Computed values

Calculations on cubic Ru₃Rh in Pm-3m, #221 (under biaxial strain of +2% in the (110) plane) with PBE yield a density of states within about 0.2 eV of the Fermi level of 1.077 states/eV per atom, a mean Fermi velocity of 5.680 10⁵ m/s, an energy relative to the unstrained cell of 21.76 meV/atom and a mean in-plane stress, positive in tension of 11.90 GPa.
Calculations on orthorhombic PtPdSi₂ in Pmn2₁, #31 (+3% uniaxial strain parallel to [010]) with LAK yield a density of states within about 0.2 eV of the Fermi level of 0.233 states/eV per atom.